First-principles data

According to the Bethe-Salpeter equation (on r2SCAN's bands), RbPb2ClF4 [P4/mmm] has a binding energy of the lowest singlet exciton by the Bethe-Salpeter equation of 0.577 eV, a height of the first bright exciton above the lowest singlet of 0.000 meV, a total oscillator strength of the first bright exciton of 0.27 per nm³, a best-polarised oscillator strength of the first bright exciton of 0.8 per nm³ and a height of the lowest singlet exciton above the lowest triplet of 208.6 meV.
At the the Bethe-Salpeter equation (on r2SCAN's bands) level, cubic K2LiAlF6 [Fm-3m] (gap: HSE06) shows a binding energy of the lowest singlet exciton by the Bethe-Salpeter equation of 1.758 eV, a height of the first bright exciton above the lowest singlet of 421 meV, a total oscillator strength of the first bright exciton of 18.03 per nm³, a best-polarised oscillator strength of the first bright exciton of 18.0 per nm³ and a height of the lowest singlet exciton above the lowest triplet of 296.1 meV.